We ran DFT (PBEsol) on a substitutional La dopant in cubic diamond (carbon) (in the q = +1 charge state) (remark: from a small supercell, whose images affect the defect strongly) and found that its on-site force constant of La along the softest direction is 31.1 eV/Å², its middle eigenvalue of the on-site force-constant matrix of La is 31.1 eV/Å² and its on-site IFC of La (stiffest axis) is 73.7 eV/Å².